Simulation summary

With r2SCAN+rVV10, we obtain for the reaction O-H* + SnEt4 → O-SnEt3* + C2H6 (first ligand exchange) on α-cristobalite SiO2(101) with a single-silanol density of 4.9 nm⁻² (calculated in a cell of 1.63 square nanometers) (remark: this method missed its lab check on barriers) a ΔE‡ relative to the adsorbed reactants of 0.98 eV, an energy of the transition state with respect to the infinitely separated reactants of 0.27 eV, a ΔE‡_rev (adsorbed products → TS) of 2.04 eV and an overall energy barrier including desorption (largest rise from any state to a subsequent one) of 0.98 eV.

With r2SCAN+rVV10, we obtain for the reaction SnCl2(g) + H* → SnHCl2* (insertion in a surface bond) at a surface Ge atom on H-covered Ge(001)-2×1 (2.56 nm² cell) (remark: not checked against measurements; a lower path may exist) an activation energy with respect to the adsorbed reactant of 1.45 eV, a TS energy vs. separated reactants of 0.68 eV, a barrier for the reverse reaction of 1.37 eV and a maximum uphill energy along the reaction pathway, from any state to any later one of 1.45 eV.